Calculated properties

compound; space group; system; theory; remark; ionisation energy [eV]
Er2HfS5; Pnma; (001) surface; r²SCAN+rVV10; 4f levels left out; 6.46
BeTe; P6_3mc, no. 186; (11-20)-oriented surface; r²SCAN; -; 5.59
orthorhombic BeSiN2; Pna21; (120) surface; r²SCAN+rVV10; -; 5.77
ZnGa2GeN4; Pmn2_1, no. 31; (110)-oriented surface; r²SCAN; -; 5.92
Ca6CBi2O; Fm-3m; (111) surface; r²SCAN; -; 3.46
kyawthuite (BiSbO4); C2/c; (100) surface; r²SCAN; -; 5.63
TiSe5; Cmcm, no. 63; (010)-oriented surface; r²SCAN+D4; -; 4.87
C2H6B2F2; P-1, no. 2; (010)-oriented surface; r²SCAN+D4; -; 6.40
GeSiH3; C2/m, no. 12; (20-1)-oriented surface; r²SCAN+rVV10; -; 5.59
Be2SeS; P-4m2; (112) surface; r²SCAN; -; 6.44
SrCdSn2O6; P-1, no. 2; (001)-oriented surface; r²SCAN; -; 4.80
RbPrZnS3; Cmcm, no. 63; (010)-oriented surface; r²SCAN+rVV10; 4f levels left out; 3.80
Na2TiSe3; C2/m, no. 12; (10-1)-oriented surface; r²SCAN+rVV10; -; 5.29
Mg3N2; R3m, no. 160; (11-20)-oriented surface; r²SCAN; -; 4.13
TiSnO3; I4/m, no. 87; (110)-oriented surface; r²SCAN; -; 5.49
Ag2CuPTeSe3; Pmn2_1, no. 31; (010)-oriented surface; r²SCAN; -; 4.83
Ag2Sn2Te3; R-3m, no. 166; (01-15)-oriented surface; r²SCAN+rVV10; -; 4.69
chalcopyrite MgSiAs2; I-42d, no. 122; (110)-oriented surface; r²SCAN+rVV10; -; 5.49
ZnGaON; P3m1, no. 156; (11-20)-oriented surface; r²SCAN; -; 5.89
Na3TaNb2O6; P6_3/mmc, no. 194; (0001)-oriented surface; r²SCAN; -; 2.52
NiAl2O4; Imma; (001) surface; r²SCAN+U; -; 8.51
Pb2Re2O9; P-1; (011) surface; r²SCAN; -; 6.80
SrFe2O4; P21/c; (100) surface; r²SCAN; -; 4.06
Ga4Bi3As; I-42m; (102) surface; r²SCAN; -; 4.35
NaIrSe2; P-3m1, no. 164; (0001)-oriented surface; r²SCAN+rVV10; -; 2.10
Cs3TaO4; P6_3mc, no. 186; (21-30)-oriented surface; r²SCAN; -; 3.98
LiFe2Ga2RhO8; P43212; (110) surface; r²SCAN+U; -; 5.82
PbSn2S5; Pnma, no. 62; (001)-oriented surface; r²SCAN+rVV10; -; 5.01
Y2CF2; P-3m1; (0001) surface; r²SCAN; -; 4.06
LiMoOCl2F3; C2/m, no. 12; (001)-oriented surface; r²SCAN+rVV10; -; 8.09
Li2BeTe2; I-42d, no. 122; (110)-oriented surface; r²SCAN; -; 5.76
Cs2RbFeF6; Fm-3m, no. 225; (110)-oriented surface; r²SCAN+U; -; 6.44